Simulation summary

Q: What does GGA-PBEsol give for Ba2CrF6 (P-1)?
A: The E_form is -3.29 eV/atom.

Task: estimate the r2SCANh result for CuTaO3 (C2/m).
Answer: E_form -2.31 eV/atom

Task: estimate the r2SCAN meta-GGA result for hexagonal Zr3V2Sn3C (P6_3/mcm).
Answer: E_form -0.58 eV/atom

Task: estimate the r2SCAN+rVV10 result for tetragonal AgCuHgI4 (I-4).
Answer: E_form -0.27 eV/atom

Task: estimate the HSE06 hybrid DFT result for rhombohedral cesium cadmium nitrite (R3).
Answer: E_form -0.62 eV/atom

Task: estimate the r2SCAN meta-GGA result for orthorhombic TiRe2Co3P3 (Amm2).
Answer: E_form -0.58 eV/atom

Task: estimate the GGA-PBEsol result for rhombohedral V9As (R-3m).
Answer: E_form -0.14 eV/atom

Q: What does GGA-PBE give for hexagonal ZrPt3?
A: The E_form is -1.05 eV/atom.
When it is measured, the formation enthalpy is -552 kJ/mol (298 K).